Computed values

ZrTiNi8As4 (Cmmm) by DFT (LDA) => calculated band-gap energy 0.00 eV
HfMoN2 (P-6m2), (11-20) surface, 5.5 Å film by DFT (LDA) => calculated band-gap energy 0.00 eV
AlN, (110)-oriented film, ≈11 Å thick, Al → Ga substitution at the outermost Al sites by DFT-PBEsol => calculated band-gap energy 2.42 eV
NbW2 (I4/mmm), (001)-oriented surface, d_slab = 14.5 Å by DFT-PBEsol => calculated band-gap energy 0.00 eV